First-principles data

hydrolysis of the In–P bond in the InP cluster model In(OH)2(H2O)-PH2 by H2O in aqueous solution, hydrolyzed in pure water, 3 more waters included explicitly by DLPNO-CCSD(T)/CBS//B3LYP-D4 plus ωB97M-V/SMD solvation (remark: this method missed its lab check; the change with temperature is unreliable; rough, as its top isn't a saddle; the metal has fewer neighbors than in many solids, so may react far more easily than its film; the metal may hold too few waters; ωB97M-V's barriers on metals are below measured ones) => log10 of the pseudo-first-order Eyring rate constant per bond in s⁻¹ at 80 °C in pure water -3.1, log10 of the pseudo-first-order Eyring rate constant per bond in s⁻¹ at 160 °C in pure water -1.6
SiF3–CH3 + H3O⁺(aq) (Si–C acid hydrolysis, low-k OSG cluster model), associative attack at 1 molar etchant, with 6 more water molecules included explicitly by PBE0-D3(BJ)/SMD//B3LYP-D4 (remark: this method missed its lab check; the change with temperature is unreliable; probably too high, as the hydronium must stay beside the bond) => common logarithm of the transition-state theory (TST) rate per bond per second in 1 molar etchant at 80 °C -11.4, common logarithm of the transition-state theory (TST) rate per bond per second in 1 molar etchant at 160 °C -8.8
Ti–O bond-breaking reaction with two HF in aqueous etching of TiO2, modeled by the Ti(OH)3-OTi(OH)3 cluster, 1 M pre-complexed etchant, +3 explicit H2O, new metal-ligand bond forms first by LC-ωPBE-D3(BJ)/SMD//B3LYP-D4 (remark: this method missed its lab check; the change with temperature is unreliable; the metal has fewer neighbors than in many solids, so may react far more easily than its film; the metal may hold too few waters; ωB97M-V's barriers on metals are below measured ones; forms with a further bridge, which can be much lower, were left out) => lg(k/s⁻¹) per bond from Eyring theory at 80 °C and c(preassociated etchant) = 1 mol/L 7.1
the aqueous oxidation of the Si-H bond of Si(GeH3)2(OH)-H (a cluster model of SiGe) by HO2⁻, 3 further explicit waters, etchant at 1 mol/L, multistep oxidation by r2SCAN-D4/SMD//B3LYP-D4 (remark: this method missed its lab check; the change with temperature is unreliable) => common logarithm of the transition-state theory (TST) rate per bond per second in 1 molar etchant at 80 °C 7.1
Ge–Ge oxidation by H2O2(aq) in the Ge(OH)3-GeH3 cluster model of Ge, multistep oxidation in 1 M etchant with 3 extra explicit solvent waters by LC-ωPBE-D3(BJ)/SMD//B3LYP-D4 (remark: this method missed its lab check; the change with temperature is unreliable; ωB97M-V's barriers for Ge and SiGe are far above those from measured etch rates) => common logarithm of the transition-state theory (TST) rate per bond per second in 1 molar etchant at 80 °C -10.7
HCl-mediated Y–O bond scission in the Y2O3 model cluster Y(OH)F(H2O)-OY(OH)2(H2O) in water, 1 M pre-complexed etchant, +3 explicit H2O, new metal-ligand bond forms first by r2SCAN-D4/SMD//B3LYP-D4 (remark: this method missed its lab check; the change with temperature is unreliable; the metal has fewer neighbors than in many solids, so may react far more easily than its film; the metal may hold too few waters; ωB97M-V's barriers on metals are below measured ones; forms with a further bridge, which can be much lower, were left out) => lg(k/s⁻¹) per bond from Eyring theory at 80 °C and c(preassociated etchant) = 1 mol/L 6.4
the aqueous cleavage of the Ge-Si bond of GeH2(SiH3)-SiH3 (a cluster model of SiGe) by NH2O⁻, 3 further explicit waters, etchant at 1 mol/L, direct path with no adduct by ωB97M-V/C-PCM//B3LYP-D4 (remark: this method missed its lab check; the change with temperature is unreliable; ωB97M-V's barriers for Ge and SiGe are far above those from measured etch rates) => common logarithm of the transition-state theory (TST) rate per bond per second in 1 molar etchant at 80 °C -5.8
cleavage of the In–As bond by aqueous HF2⁻ in the In(OH)2(H2O)-AsH2 cluster model of InAs, 3 additional explicit waters, etchant concentration 1 mol/L, via initial coordination of the entering group to the metal by LC-ωPBE-D3(BJ)/SMD//B3LYP-D4 (remark: this method missed its lab check; the change with temperature is unreliable; the metal has fewer neighbors than in many solids, so may react far more easily than its film; the metal may hold too few waters; ωB97M-V's barriers on metals are below measured ones) => common logarithm of the transition-state theory (TST) rate per bond per second in 1 molar etchant at 80 °C 1.0
the aqueous cleavage of the Ga-O bond of Ga(OH)2(H2O)-OIn(OH)2(H2O) (a cluster model of an oxide of In, Ga, Zn or Sn, such as IGZO or ITO) by F⁻, 3 further explicit waters, etchant at 1 mol/L, a path on which the metal first binds the new group by r2SCAN-D4/SMD//B3LYP-D4 (remark: this method missed its lab check; the change with temperature is unreliable; the metal has fewer neighbors than in many solids, so may react far more easily than its film; the metal may hold too few waters; ωB97M-V's barriers on metals are below measured ones; forms with a further bridge, which can be much lower, were left out) => common logarithm of the transition-state theory (TST) rate per bond per second in 1 molar etchant at 80 °C 9.0
the aqueous cleavage of the Si-N bond of Si(NH2)3-NHBH2 (a cluster model of SiBN) by F⁻, 3 further explicit waters, etchant at 1 mol/L, associative path by LC-ωPBE-D3(BJ)/SMD//B3LYP-D4 (remark: this method missed its lab check; the change with temperature is unreliable; ωB97M-V's Si-N barriers are far below those from measured etch rates) => common logarithm of the transition-state theory (TST) rate per bond per second in 1 molar etchant at 80 °C -6.6
aqueous-phase reaction of H2O with Si(SiH3)2F-SiH3 (Si cluster model) that breaks the Si-Si bond, neat H₂O, associative path, 3 added explicit H₂O by LC-ωPBE-D3(BJ)/SMD//B3LYP-D4 (remark: this method missed its lab check; the change with temperature is unreliable) => log10 of the pseudo-first-order Eyring rate constant per bond in s⁻¹ at 80 °C in pure water -5.2, log10 of the pseudo-first-order Eyring rate constant per bond in s⁻¹ at 160 °C in pure water -3.3
aqueous cleavage of the Si-As bond of SiH2(OH)-AsH2 (a cluster model of arsenic-doped silicon) by OH⁻, associative attack at 1 molar etchant, with 3 more water molecules included explicitly by LC-ωPBE-D3(BJ)/SMD//B3LYP-D4 (remark: this method missed its lab check; the change with temperature is unreliable) => common logarithm of the transition-state theory (TST) rate per bond per second in 1 molar etchant at 80 °C 4.6
cleavage of the Zr–O bond by aqueous H2PO4⁻ in the Zr(OH)3-OZr(OH)3 cluster model of ZrO2, 3 additional explicit waters, etchant concentration 1 mol/L, via initial coordination of the entering group to the metal by LC-ωPBE-D3(BJ)/SMD//B3LYP-D4 (remark: this method missed its lab check; the change with temperature is unreliable; the metal has fewer neighbors than in many solids, so may react far more easily than its film; the metal may hold too few waters; ωB97M-V's barriers on metals are below measured ones; forms with a further bridge, which can be much lower, were left out) => common logarithm of the transition-state theory (TST) rate per bond per second in 1 molar etchant at 80 °C 5.0, common logarithm of the transition-state theory (TST) rate per bond per second in 1 molar etchant at 160 °C 6.3
aqueous cleavage of the Si-O bond of Si(OH)2-O in the ring Si(OH)2O(Si(OH)2O)3 (a cluster model of SiO2) by F⁻, associative attack at 1 molar etchant, with 3 more water molecules included explicitly by r2SCAN-D4/SMD//B3LYP-D4 (remark: this method missed its lab check; the change with temperature is unreliable) => common logarithm of the transition-state theory (TST) rate per bond per second in 1 molar etchant at 80 °C 4.9
breaking of the silicon-silicon bond in Si(SiH3)2(OH)-SiH3 (a molecular model of silicon) by the F⁻ ion in water, associative attack at 1 molar etchant, with 2 more water molecules included explicitly by ωB97M-V/C-PCM//B3LYP-D4 (remark: this method missed its lab check; the change with temperature is unreliable) => common logarithm of the transition-state theory (TST) rate per bond per second in 1 molar etchant at 80 °C 5.6
aqueous cleavage of the Si-C bond of Si(OH)3-C≡CH (a cluster model of a low-k film, as made or after a plasma) by HF, associative attack at 1 molar etchant, with 3 more water molecules included explicitly by DLPNO-CCSD(T)/CBS//B3LYP-D4 plus ωB97M-V/SMD solvation (remark: this method missed its lab check; the change with temperature is unreliable) => common logarithm of the transition-state theory (TST) rate per bond per second in 1 molar etchant at 80 °C -2.3
the aqueous cleavage of the Si-O bond of Si(OH)3-OCH3 (a cluster model of deposited SiO2) by HF2⁻, 3 further explicit waters, etchant at 1 mol/L, associative path by LC-ωPBE-D3(BJ)/SMD//B3LYP-D4 (remark: this method missed its lab check; the change with temperature is unreliable) => common logarithm of the transition-state theory (TST) rate per bond per second in 1 molar etchant at 80 °C 2.4
H3PO4-promoted Si–N hydrolysis of the silicon nitride model cluster SiF3-NHSiH3 in water, associative attack at 1 molar etchant, with 3 more water molecules included explicitly by PBE0-D3(BJ)/SMD//B3LYP-D4 (remark: this method missed its lab check; the change with temperature is unreliable; ωB97M-V's Si-N barriers are far below those from measured etch rates) => common logarithm of the transition-state theory (TST) rate per bond per second in 1 molar etchant at 80 °C 6.9, common logarithm of the transition-state theory (TST) rate per bond per second in 1 molar etchant at 160 °C 6.0
Si–H bond cleavage in Si(OH)3-H by OH⁻ in aqueous solution, associative attack at 1 molar etchant, with 3 more water molecules included explicitly by r2SCAN-D4/SMD//B3LYP-D4 (remark: this method missed its lab check; the change with temperature is unreliable) => common logarithm of the transition-state theory (TST) rate per bond per second in 1 molar etchant at 80 °C 5.3
HF-mediated Al–O bond scission in the Al2O3 model cluster Al(OH)F(H2O)-OAl(OH)2(H2O) in water, 3 additional explicit waters, etchant concentration 1 mol/L, via initial coordination of the entering group to the metal by PBE0-D3(BJ)/SMD//B3LYP-D4 (remark: this method missed its lab check; the change with temperature is unreliable; the metal has fewer neighbors than in many solids, so may react far more easily than its film; the metal may hold too few waters; ωB97M-V's barriers on metals are below measured ones; forms with a further bridge, which can be much lower, were left out) => common logarithm of the transition-state theory (TST) rate per bond per second in 1 molar etchant at 80 °C 4.7
reaction Si(SiH3)F2-SiH3 + HF2⁻ (Si-Si cleavage, aqueous, Si cluster model), associative attack at 1 molar etchant, with 3 more water molecules included explicitly by r2SCAN-D4/SMD//B3LYP-D4 (remark: this method missed its lab check; the change with temperature is unreliable) => common logarithm of the transition-state theory (TST) rate per bond per second in 1 molar etchant at 80 °C 3.1
H3PO4-mediated Si–O bond scission in the SiO2 model cluster Si(OSiH3)F2-OSiH3 in water, associative attack at 1 molar etchant, with 3 more water molecules included explicitly by ωB97M-V/C-PCM//B3LYP-D4 (remark: this method missed its lab check; the change with temperature is unreliable) => common logarithm of the transition-state theory (TST) rate per bond per second in 1 molar etchant at 80 °C 2.0, common logarithm of the transition-state theory (TST) rate per bond per second in 1 molar etchant at 160 °C 2.0
cleavage of the Si–H bond in the SiH2(GeH3)–H cluster model of SiGe by OH⁻ in aqueous solution, associative attack at 1 molar etchant, with 3 more water molecules included explicitly by r2SCAN-D4/SMD//B3LYP-D4 (remark: this method missed its lab check; the change with temperature is unreliable) => common logarithm of the transition-state theory (TST) rate per bond per second in 1 molar etchant at 80 °C 2.0
breaking of the Si–O bond in the SiO2 model compound Si(OSiH3)(OH)2-OSiH3 by ethanoic acid under aqueous conditions, associative attack at 1 molar etchant, with 3 more water molecules included explicitly by LC-ωPBE-D3(BJ)/SMD//B3LYP-D4 (remark: this method missed its lab check; the change with temperature is unreliable) => common logarithm of the transition-state theory (TST) rate per bond per second in 1 molar etchant at 80 °C -1.1
the aqueous oxidation of the Si-Si bond of Si(AsH2)(SiH3)(OH)-SiH3 (a cluster model of silicon with arsenic) by peracetic acid, 3 further explicit waters, etchant at 1 mol/L, multistep oxidation by r2SCAN-D4/SMD//B3LYP-D4 (remark: this method missed its lab check; the change with temperature is unreliable) => common logarithm of the transition-state theory (TST) rate per bond per second in 1 molar etchant at 80 °C 1.5
aqueous cleavage of the Ga-O bond of Ga(OH)2(H2O)-OSi(OH)3 (a cluster model of a silicate of Ga) by acid hydrolysis with H3O⁺, hydrolysis reaction, 3 additional explicit waters, etchant concentration 1 mol/L by LC-ωPBE-D3(BJ)/SMD//B3LYP-D4 (remark: this method missed its lab check; the change with temperature is unreliable; the metal has fewer neighbors than in many solids, so may react far more easily than its film; the metal may hold too few waters; ωB97M-V's barriers on metals are below measured ones; forms with a further bridge, which can be much lower, were left out) => common logarithm of the transition-state theory (TST) rate per bond per second in 1 molar etchant at 80 °C 6.9, common logarithm of the transition-state theory (TST) rate per bond per second in 1 molar etchant at 160 °C 5.8
aqueous cleavage of the Si-O bond of Si(CH=CH2)(OH)2-OSiH3 (a cluster model of a low-k film or a silane's monolayer) by water, neat H₂O, associative path, 3 added explicit H₂O by PBE0-D3(BJ)/SMD//B3LYP-D4 (remark: this method missed its lab check; the change with temperature is unreliable) => log10 of the pseudo-first-order Eyring rate constant per bond in s⁻¹ at 80 °C in pure water -2.7, log10 of the pseudo-first-order Eyring rate constant per bond in s⁻¹ at 160 °C in pure water -1.6
aqueous cleavage of the Ge-Ge bond of GeH2(GeH3)-GeH3 (a cluster model of germanium) by water (helped by ethylenediamine), direct mechanism with no adduct intermediate, 3 additional explicit waters, etchant concentration 1 mol/L by LC-ωPBE-D3(BJ)/SMD//B3LYP-D4 (remark: this method missed its lab check; the change with temperature is unreliable; ωB97M-V's barriers for Ge and SiGe are far above those from measured etch rates) => common logarithm of the transition-state theory (TST) rate per bond per second in 1 molar etchant at 80 °C -7.8
aqueous-phase reaction of H2O with Si(SiH3)F2-SiH3 (Si cluster model) that breaks the Si-Si bond, neat H₂O, associative path, 3 added explicit H₂O by DLPNO-CCSD(T)/CBS//B3LYP-D4 plus ωB97M-V/SMD solvation (remark: this method missed its lab check; the change with temperature is unreliable) => log10 of the pseudo-first-order Eyring rate constant per bond in s⁻¹ at 80 °C in pure water -2.8, log10 of the pseudo-first-order Eyring rate constant per bond in s⁻¹ at 160 °C in pure water -1.5
aqueous oxidation of the Si-H bond of Si(SiH3)(CH3)(OH)-H (a cluster model of silicon with carbon) by HO2⁻, multistep oxidation in 1 M etchant with 3 extra explicit solvent waters by r2SCAN-D4/SMD//B3LYP-D4 (remark: this method missed its lab check; the change with temperature is unreliable) => common logarithm of the transition-state theory (TST) rate per bond per second in 1 molar etchant at 80 °C 7.3
aqueous cleavage of the Hf-O bond of Hf(OH)3-OZr(OH)3 (a cluster model of doped or mixed HfO2) by F⁻, 3 additional explicit waters, etchant concentration 1 mol/L, via initial coordination of the entering group to the metal by LC-ωPBE-D3(BJ)/SMD//B3LYP-D4 (remark: this method missed its lab check; the change with temperature is unreliable; the metal has fewer neighbors than in many solids, so may react far more easily than its film; the metal may hold too few waters; ωB97M-V's barriers on metals are below measured ones; forms with a further bridge, which can be much lower, were left out) => common logarithm of the transition-state theory (TST) rate per bond per second in 1 molar etchant at 80 °C 3.8
Si–O bond cleavage in the silicon cluster model SiH2(SiH3)-OH by H3PO4 in aqueous solution, associative attack at 1 molar etchant, with 3 more water molecules included explicitly by PBE0-D3(BJ)/SMD//B3LYP-D4 (remark: this method missed its lab check; the change with temperature is unreliable) => common logarithm of the transition-state theory (TST) rate per bond per second in 1 molar etchant at 80 °C 4.0, common logarithm of the transition-state theory (TST) rate per bond per second in 1 molar etchant at 160 °C 4.0